DFT (r2SCAN) run on Mg8AgLu2LiS12 (Pm, No. 6) finished: volume per atom = 19.1 A^3/atom
r2SCAN+rVV10 run on GeTe2 (Ibam, No. 72) finished: volume per atom = 34.6 A^3/atom
HSEsol run on Al4SnTe4 (Pa-3) finished: calculated direct gap E_g^dir = 1.99 eV, crystallographic density D_x = 4.66 g/cc, energy above the convex hull of competing phases = 15 meV atom⁻¹
r2SCAN+U run on rhodium molybdenum oxide (RhMoO4) (Cmmm, No. 65) (remark: the magnetic order is undecided) finished: max. atomic moment = 0.72 μB, μ_0M_s = 0.18 T, spin polarization ratio at the Fermi energy (absolute value) = 48 %, magnetic energy difference ΔE = E_other − E_FM (lowest-energy other order) = 0.0 meV per magnetic atom
DFT (r2SCAN) run on akimotoite (MgSiO3) finished: rigidity modulus = 134 GPa, modulus of elasticity in tension = 333 GPa; vs measured: shear modulus = 132 GPa (ilmenite, 298 K, Voigt-Reuss-Hill average); MgSiO3 (phase not stated): Young's modulus = 90 GPa (ceramic)
DFT (PBEsol) run on barium lanthanum selenide (BaLaSe2) (R-3m, No. 166) finished: rigidity modulus = 30 GPa, modulus of elasticity in tension = 77 GPa
DFT (PBEsol) run on copper germanide (Cu7Ge2) (P-62m, No. 189), (10-10) face finished: E_surf = 1.08 J/m2
the Boltzmann equation for a metal (on r2SCAN's electron-phonon coupling, with PBEsol's spin-orbit correction) run on Ta3C2N (R-3m, No. 166), spin-orbit: if heavy finished: phonon contribution to the electrical resistivity at 300 K at the r2SCAN level, with any spin-orbit coupling (SOC) correction included = 54.45 uOhm cm, lowest principal value of ρ_e-ph at 300 K from r2SCAN with any correction for spin-orbit interaction = 45.36 uOhm cm, resistivity anisotropy ρ_max/ρ_min (r2SCAN, with any spin-orbit correction) = 1.33, r2SCAN electron mean free path at 300 K, including any spin-orbit correction = 4.3 nm, τ_Drude(300 K) = 9.3 fs, electrical resistivity of a square nanowire 8 nm wide at 300 K (r2SCAN, with any SOC correction) = 66.4 uOhm cm
r2SCAN+rVV10 run on sodium magnesium indium telluride (Na2MgIn3Te6) (R-3m, No. 166) finished: crystallographic density D_x = 5.57 g/cc, energy above the convex hull of competing phases = 74 meV atom⁻¹, cohesive energy per atom = 2.91 eV/atom, density of states at the Fermi level = 0.34 per eV per atom
DFT (r2SCAN) run on LaPtTaO6 (P312), (2-1-12) surface finished: E_surf = 1.26 J/m2
DFT (r2SCAN) run on Dy12Pb3SnB4 (Im-3m) finished: crystallographic density D_x = 9.00 g/cc, energy above the convex hull of competing phases = 40 meV atom⁻¹, density of states at the Fermi level = 0.25 per eV per atom
r2SCAN+U run on brannerite-type V2MgO6 finished: crystallographic density D_x = 3.66 g/cc